When [Ta(C4H3O6)(OH)4]²⁻ dissolved in water (octahedral, singlet, ligand bound by 1 alcohol O and 1 carboxyl O, protonated at alcohol O; ligand, in any protonation state: L-tartrate) is calculated with B3LYP-D4/C-PCM with 12 explicit outer waters, the mean bond length from Ta to the ligand's alcohol O is 1.970 Å, the mean bond length from Ta to the ligand's carboxyl O is 2.197 Å, the mean bond length from Ta to hydroxide is 1.979 Å, the number of hydrogen bonds donated to the outer waters is 3 and the number of hydrogen bonds accepted from the outer waters is 9.